Calculated properties

| compound | space group | system | theory | remark | result |
|---|---|---|---|---|---|
| Mg2PdAl | P63/mmc | (11-20) surface, 10.9 Å film | vdW-DF-C09 | - | density of states within about 0.2 eV of the Fermi level 0.498 states/eV per atom |
| TaNb2MoS8 | P1 | Fe substituting for Nb (site 2 of 2), 1 in 4 | rVV10 | - | substitution energy 2.7 eV |
| Ti4MoIr3 | I4/mmm, No. 139 | (100) face, 10.9 Å slab | LDA | - | work function 4.3 eV |
| Sc6In2O | Fm-3m, No. 225 | (111) face, 10.3 Å slab | PBEsol | - | surface energy 1.4 J/m² |
| MoGeO2 | R-3m, No. 166 | - | HSE06 | - | density of states within about 0.2 eV of the Fermi level 0.262 states/eV per atom; mean Fermi velocity 6.831 10⁵ m/s |
| MgPbSnSe3 | P3m1, No. 156 | (11-20) face, 10.3 Å slab | HISS | - | computed band gap 1.3 eV |
| Zr6AlGaP | P-6, No. 174 | - | r²SCAN | - | transverse speed of sound in a polycrystal 3.331 km/s; elastic Debye temperature 404.7 K |
| Y5ScAl4 | P4/mmm, No. 123 | V_Sc⁰, 40 atoms per supercell, pure elements as reference | MACE-MPA-0 (machine-learned potential) | - | formation energy 1.5 eV |
| Mn6N | C2/m, No. 12 | N_i⁰, 28-atom cell, Mn-rich growth conditions | LDA | doubtful: it includes the strain energy of another functional's geometry | formation energy 0.2 eV |
| Ra2PbTeO6 | Fm-3m | (110) surface, 6.2 Å film | r2SCAN+rVV10 | - | electron affinity 2.5 eV |
| MgHg2Te3 | Imm2, No. 44 | (010) face, 6.9 Å slab | r²SCAN | - | electron affinity 4.1 eV |
| Sc3AsTe | P21/m | (100) surface, 12.8 Å film | r2SCAN+SOC | - | work function 2.7 eV |